| Crystal | Space group | System | Method | Result |
|---|---|---|---|---|
| orthorhombic Ga4BPAs4 | Imm2, no. 44 | +1% isotropic strain within the (100) plane | BLYP | volume per atom 22.9 A^3/atom |
| trigonal ordered Sn0.5Ge0.5C5 | P3m1, no. 156 | - | HSE | computed energy gap 0.00 eV |